Simulation summary

| crystal | symmetry | functional | ε_1 at 633 nm | imaginary relative permittivity (2nk) at 633 nm |
|---|---|---|---|---|
| Sc2PTe2 | R-3m | r2SCAN+rVV10 | 1.5 | 6.5 |
| Sc2TiZnO | P4/mmm | DFT-r2SCAN | 1.7 | 24 |
| NdFe2Si2 | I4/mmm | DFT-r2SCAN | 2.1 | 14 |
| tetragonal Ge2 La1 Ni9 | I41/amd, tetragonal | DFT-r2SCAN | -12 | 23 |
| orthorhombic Ag2 Ca1 Sn3 | Immm, orthorhombic | DFT-r2SCAN | -16 | 18 |
| NbW5Mo6 | Immm | DFT-r2SCAN | -1.1 | 23 |
| monoclinic Pd2 Se2 Te1 | P21/m, monoclinic | DFT-r2SCAN | -5.9 | 17 |
| Mo2GaB | P63/mmc | DFT-r2SCAN | 5.9 | 15 |
| rhombohedral C1 P3 Se4 Y8 | R-3m, rhombohedral | DFT-r2SCAN | 5.7 | 2.4 |
| trigonal Al2 Y3 Zn1 | P-3m1, trigonal | DFT-r2SCAN | 0.87 | 28 |
| cubic Pt3 Rh1 | Pm-3m, cubic | DFT-r2SCAN | -22 | 26 |
| tetragonal C2 La1 Mn1 Ru1 | I-4m2, tetragonal | DFT-r2SCAN | 2.2 | 19 |